{"formula": "cubic zirconium mononitride", "sg": "Fm-3m", "case": "freestanding 0.23 nm thick membrane with (100) surface orientation, made, 1 atomic layer, 300 K, current along [011]", "xc": "PBEsol on rescaled r2SCAN geometries", "remark": "not checked against measurements; a slightly lower magnetic state may exist", "ballistic conductance normalised to width [G₀/nm]": 4.59, "Sharvin conductance per unit area [×10¹⁵ S/m²]": 1.56, "ballistic conductance per unit area relative to bulk": 1.36, "conductivity relative to bulk at the same constant relaxation time": 0.772}
{"formula": "cubic iridium", "sg": "Fm-3m", "case": "freestanding 1.09 nm thick membrane with (110) surface orientation, made, 8 atomic layers, with 9.5 F atoms/nm² adsorbed in an ordered layer on the top face, 300 K, current along [001]", "xc": "r2SCAN", "remark": "not checked against measurements; magnetic here, unlike the bulk, perhaps spuriously; functionals differ widely on its moments", "Sharvin conductance per unit width with EF shifted by -0.2 eV [G₀/nm]": 11.5, "Sharvin conductance per unit width with EF shifted by -0.1 eV [G₀/nm]": 11.2, "Sharvin conductance per unit width with EF shifted by +0.1 eV [G₀/nm]": 11.9, "Sharvin conductance per unit width with EF shifted by +0.2 eV [G₀/nm]": 12.0}
{"formula": "cubic elemental silver", "sg": "Fm-3m", "case": "freestanding 1.74 nm thick membrane with (110) surface orientation, made, 12 atomic layers, 300 K, current along [001]", "xc": "PBEsol + non-self-consistent spin-orbit coupling on rescaled r2SCAN geometries", "remark": "not checked against measurements", "ballistic conductance normalised to width [G₀/nm]": 17.1, "Sharvin conductance per unit area [×10¹⁵ S/m²]": 0.773, "ballistic conductance per unit area relative to bulk": 0.888, "conductivity relative to bulk at the same constant relaxation time": 0.744}
{"formula": "hexagonal tantalum mononitride", "sg": "P-6m2", "case": "freestanding 1.27 nm thick membrane with (10-10) surface orientation, made, 10 atomic layers, unlike faces with the top one Ta-terminated, 300 K, current along [0001]", "xc": "RPBE on rescaled r2SCAN geometries", "remark": "not checked against measurements; a slightly lower magnetic state may exist", "Sharvin conductance per unit width with EF shifted by -0.2 eV [G₀/nm]": 8.38, "Sharvin conductance per unit width with EF shifted by -0.1 eV [G₀/nm]": 7.39, "Sharvin conductance per unit width with EF shifted by +0.1 eV [G₀/nm]": 4.84, "Sharvin conductance per unit width with EF shifted by +0.2 eV [G₀/nm]": 4.31}
{"formula": "TiN", "sg": "Fm-3m", "case": "free-standing 0.42 nm thick (100) film, 2 atomic layers, 300 K, current along [001]", "xc": "RPBE on rescaled r2SCAN geometries", "remark": "not checked against measurements", "ballistic conductance normalised to width [G₀/nm]": 6.92, "Sharvin conductance per unit area [×10¹⁵ S/m²]": 1.25, "ballistic conductance per unit area relative to bulk": 1.14, "conductivity relative to bulk at the same constant relaxation time": 0.945}
{"formula": "tetragonal molybdenum disilicide", "sg": "I4/mmm", "case": "freestanding 0.78 nm thick membrane with (001) surface orientation, made, 6 atomic layers, both faces Si-terminated and cut 1.29 Å above the next Mo layer, 300 K, current along [010]", "xc": "RPBE on rescaled r2SCAN geometries", "remark": "not checked against measurements; very sensitive to the Fermi level", "Sharvin conductance per unit width with EF shifted by -0.2 eV [G₀/nm]": 7.94, "Sharvin conductance per unit width with EF shifted by -0.1 eV [G₀/nm]": 5.41, "Sharvin conductance per unit width with EF shifted by +0.1 eV [G₀/nm]": 5.60, "Sharvin conductance per unit width with EF shifted by +0.2 eV [G₀/nm]": 7.06}
{"formula": "cubic AlIr", "sg": "Pm-3m", "case": "freestanding 3.03 nm thick membrane with (111) surface orientation, made, 35 atomic layers, both faces Al-terminated, 300 K, current along [1-21]", "xc": "r2SCAN", "remark": "not checked against measurements", "Sharvin conductance per unit width with EF shifted by -0.2 eV [G₀/nm]": 13.3, "Sharvin conductance per unit width with EF shifted by -0.1 eV [G₀/nm]": 12.2, "Sharvin conductance per unit width with EF shifted by +0.1 eV [G₀/nm]": 11.7, "Sharvin conductance per unit width with EF shifted by +0.2 eV [G₀/nm]": 11.4}
{"formula": "Ru", "sg": "P63/mmc", "case": "free-standing 1.17 nm thick (10-10) film, 10 atomic layers, both faces Ru-terminated and cut 0.78 Å above the next layer, 300 K, current along [0001]", "xc": "RPBE on rescaled r2SCAN geometries", "remark": "not checked against measurements; functionals differ widely on its moments", "ballistic conductance normalised to width [G₀/nm]": 16.7, "Sharvin conductance per unit area [×10¹⁵ S/m²]": 1.09, "ballistic conductance per unit area relative to bulk": 0.663, "conductivity relative to bulk at the same constant relaxation time": 0.372, "relative contribution of the majority spin channel to the total ballistic conductance [%]": 53}
{"formula": "cubic cobalt disilicide", "sg": "Fm-3m", "case": "freestanding 0.71 nm thick membrane with (100) surface orientation, made, 5 atomic layers, both faces Si-terminated, with 7.1 N atoms/nm² adsorbed in an ordered layer on the top face, 300 K, current along [011]", "xc": "r2SCAN", "remark": "not checked against measurements", "Sharvin conductance per unit width with EF shifted by -0.2 eV [G₀/nm]": 4.43, "Sharvin conductance per unit width with EF shifted by -0.1 eV [G₀/nm]": 4.27, "Sharvin conductance per unit width with EF shifted by +0.1 eV [G₀/nm]": 4.44, "Sharvin conductance per unit width with EF shifted by +0.2 eV [G₀/nm]": 4.62}
{"formula": "CoAl", "sg": "Pm-3m", "case": "free-standing 3.02 nm thick (111) film, 37 atomic layers, both faces Al-terminated, 300 K, current along [1-21]", "xc": "RPBE on rescaled PBEsol geometries", "remark": "not checked against measurements", "Sharvin conductance per unit width with EF shifted by -0.2 eV [G₀/nm]": 15.7, "Sharvin conductance per unit width with EF shifted by -0.1 eV [G₀/nm]": 16.0, "Sharvin conductance per unit width with EF shifted by +0.1 eV [G₀/nm]": 16.2, "Sharvin conductance per unit width with EF shifted by +0.2 eV [G₀/nm]": 19.9}
{"formula": "cubic platinum", "sg": "Fm-3m", "case": "freestanding 1.18 nm thick membrane with (100) surface orientation, made, 6 atomic layers, 300 K, current along [001]", "xc": "PBEsol + non-self-consistent spin-orbit coupling", "remark": "not checked against measurements", "ballistic conductance normalised to width [G₀/nm]": 19.2, "Sharvin conductance per unit area [×10¹⁵ S/m²]": 1.27, "ballistic conductance per unit area relative to bulk": 0.719, "conductivity relative to bulk at the same constant relaxation time": 0.539}
{"formula": "Cu", "sg": "Fm-3m", "case": "free-standing 0.76 nm thick (110) film, 6 atomic layers, with 5.5 F atoms/nm² adsorbed in an ordered layer on the top face, 300 K, current along [1-10]", "xc": "PBEsol on rescaled r2SCAN geometries", "remark": "not checked against measurements", "ballistic conductance normalised to width [G₀/nm]": 7.99, "Sharvin conductance per unit area [×10¹⁵ S/m²]": 0.819, "ballistic conductance per unit area relative to bulk": 0.692, "conductivity relative to bulk at the same constant relaxation time": 0.487, "G_bal/G_bal,clean along the same crystal direction": 0.609}
{"formula": "Al3Ti", "sg": "I4/mmm", "case": "free-standing 0.79 nm thick (101) film, D022 structure, 9 atomic layers, both faces Al-terminated and cut 0.87 Å above the next Al layer, 300 K, current along [1-1-1]", "xc": "r2SCAN", "remark": "not checked against measurements", "Sharvin conductance per unit width with EF shifted by -0.2 eV [G₀/nm]": 5.11, "Sharvin conductance per unit width with EF shifted by -0.1 eV [G₀/nm]": 4.47, "Sharvin conductance per unit width with EF shifted by +0.1 eV [G₀/nm]": 3.72, "Sharvin conductance per unit width with EF shifted by +0.2 eV [G₀/nm]": 2.73}
{"formula": "cubic scandium trialuminide", "sg": "Pm-3m", "case": "freestanding 0.71 nm thick membrane with (111) surface orientation, made, 3 atomic layers, 300 K, current along [1-21]", "xc": "r2SCAN", "remark": "not checked against measurements; very sensitive to the Fermi level", "ballistic conductance normalised to width [G₀/nm]": 2.99, "Sharvin conductance per unit area [×10¹⁵ S/m²]": 0.327, "ballistic conductance per unit area relative to bulk": 0.581, "conductivity relative to bulk at the same constant relaxation time": 0.252}
{"formula": "Ta", "sg": "Im-3m", "case": "free-standing 1.4 nm thick (110) film, 6 atomic layers, 300 K, current along [001]", "xc": "RPBE on rescaled r2SCAN geometries", "remark": "not checked against measurements", "Sharvin conductance per unit width with EF shifted by -0.2 eV [G₀/nm]": 30.3, "Sharvin conductance per unit width with EF shifted by -0.1 eV [G₀/nm]": 29.5, "Sharvin conductance per unit width with EF shifted by +0.1 eV [G₀/nm]": 29.3, "Sharvin conductance per unit width with EF shifted by +0.2 eV [G₀/nm]": 27.0}
{"formula": "hexagonal molybdenum phosphide", "sg": "P-6m2", "case": "freestanding 0.56 nm thick membrane with (10-10) surface orientation, made, 4 atomic layers, unlike faces with the top one P-terminated, 300 K, current along [1-210]", "xc": "r2SCAN", "remark": "not checked against measurements", "ballistic conductance normalised to width [G₀/nm]": 3.31, "Sharvin conductance per unit area [×10¹⁵ S/m²]": 0.458, "ballistic conductance per unit area relative to bulk": 0.764, "conductivity relative to bulk at the same constant relaxation time": 0.475}
{"formula": "cubic rhodium metal", "sg": "Fm-3m", "case": "freestanding 0.67 nm thick membrane with (110) surface orientation, made, 5 atomic layers, with 9.8 Cl atoms/nm² adsorbed in an ordered layer on the top face, 300 K, current along [1-10]", "xc": "PBEsol on rescaled r2SCAN geometries", "remark": "not checked against measurements; functionals differ widely on its moments; the adsorbed atoms are so close that they probably repel and overlap", "Sharvin conductance per unit width with EF shifted by -0.2 eV [G₀/nm]": 12.6, "Sharvin conductance per unit width with EF shifted by -0.1 eV [G₀/nm]": 13.6, "Sharvin conductance per unit width with EF shifted by +0.1 eV [G₀/nm]": 14.5, "Sharvin conductance per unit width with EF shifted by +0.2 eV [G₀/nm]": 15.8}
{"formula": "Pd2Si", "sg": "P-62m", "case": "free-standing 1.12 nm thick (10-10) film, 14 atomic layers, both faces Pd-terminated and cut 0.34 Å above the next Si layer, 300 K, current along [0001]", "xc": "PBEsol + non-self-consistent spin-orbit coupling on rescaled r2SCAN geometries", "remark": "not checked against measurements", "ballistic conductance normalised to width [G₀/nm]": 4.80, "Sharvin conductance per unit area [×10¹⁵ S/m²]": 0.333, "ballistic conductance per unit area relative to bulk": 0.702, "conductivity relative to bulk at the same constant relaxation time": 0.514}
{"formula": "orthorhombic titanium disilicide", "sg": "Fddd", "case": "freestanding 0.41 nm thick membrane with (010) surface orientation, made, with a the shortest axis and c the longest, 6 atomic layers, both faces Si-terminated and cut 0.72 Å above the next Ti layer, 300 K, current along [100]", "xc": "r2SCAN", "remark": "not checked against measurements; partly reconstructed from the ideal cut; very sensitive to the Fermi level", "ballistic conductance normalised to width [G₀/nm]": 1.13, "Sharvin conductance per unit area [×10¹⁵ S/m²]": 0.213, "ballistic conductance per unit area relative to bulk": 0.318, "conductivity relative to bulk at the same constant relaxation time": 0.101}
{"formula": "cubic ruthenium aluminide", "sg": "Pm-3m", "case": "freestanding 2.95 nm thick membrane with (110) surface orientation, made, 14 atomic layers, with 7.9 N atoms/nm² adsorbed in an ordered layer on the top face, 300 K, current along [1-10]", "xc": "PBEsol on rescaled r2SCAN geometries", "remark": "not checked against measurements; functionals differ widely on its moments", "Sharvin conductance per unit width with EF shifted by -0.2 eV [G₀/nm]": 32.4, "Sharvin conductance per unit width with EF shifted by -0.1 eV [G₀/nm]": 30.9, "Sharvin conductance per unit width with EF shifted by +0.1 eV [G₀/nm]": 27.0, "Sharvin conductance per unit width with EF shifted by +0.2 eV [G₀/nm]": 23.9}
{"formula": "cubic nickel disilicide", "sg": "Fm-3m", "case": "freestanding 3.11 nm thick membrane with (111) surface orientation, made, 30 atomic layers, both faces Si-terminated and cut 0.78 Å above the next Ni layer, 300 K, current along [10-1]", "xc": "PBEsol on rescaled r2SCAN geometries", "remark": "not checked against measurements", "ballistic conductance normalised to width [G₀/nm]": 19.2, "Sharvin conductance per unit area [×10¹⁵ S/m²]": 0.477, "ballistic conductance per unit area relative to bulk": 0.817, "conductivity relative to bulk at the same constant relaxation time": 0.660}
{"formula": "tetragonal tantalum phosphide", "sg": "I4_1md", "case": "freestanding 1.09 nm thick membrane with (112) surface orientation, made, 10 atomic layers, unlike faces with the top one Ta-terminated, 300 K, current along [1-10]", "xc": "PBEsol on rescaled r2SCAN geometries", "remark": "not checked against measurements; functionals differ widely on its moments", "ballistic conductance normalised to width [G₀/nm]": 3.78, "Sharvin conductance per unit area [×10¹⁵ S/m²]": 0.271, "ballistic conductance per unit area relative to bulk": 5.00, "conductivity relative to bulk at the same constant relaxation time": 2.00}
{"formula": "TaAs", "sg": "I41md", "case": "free-standing 1.17 nm thick (001) film, 8 atomic layers, unlike faces with the top one Ta-terminated, 300 K, current along the less conductive in-plane <100> axis", "xc": "RPBE on rescaled r2SCAN geometries", "remark": "not checked against measurements; a lower magnetic state may have been missed", "Sharvin conductance per unit width with EF shifted by -0.2 eV [G₀/nm]": 6.03, "Sharvin conductance per unit width with EF shifted by -0.1 eV [G₀/nm]": 4.98, "Sharvin conductance per unit width with EF shifted by +0.1 eV [G₀/nm]": 3.63, "Sharvin conductance per unit width with EF shifted by +0.2 eV [G₀/nm]": 3.90}
{"formula": "orthorhombic nickel monosilicide", "sg": "Pnma", "case": "freestanding 1.28 nm thick membrane with (100) surface orientation, made, 20 atomic layers, both faces Si-terminated and cut 0.87 Å above the next Ni layer, 300 K, current along [001]", "xc": "PBEsol on rescaled r2SCAN geometries", "remark": "not checked against measurements", "Sharvin conductance per unit width with EF shifted by -0.2 eV [G₀/nm]": 6.42, "Sharvin conductance per unit width with EF shifted by -0.1 eV [G₀/nm]": 6.95, "Sharvin conductance per unit width with EF shifted by +0.1 eV [G₀/nm]": 5.55, "Sharvin conductance per unit width with EF shifted by +0.2 eV [G₀/nm]": 5.53}